r²SCAN gives F at the [1-10] Σ11 (113) symmetric tilt grain boundary in bcc Mo (one solute per 0.99 nm² of GB, occupying the Mo site that is most compressed) (remark: this method missed its lab check; the solute relaxes over 1 Å off that site) an impurity segregation energy with respect to the substitutional position in bulk Mo (negative = attractive) of -2.11 eV.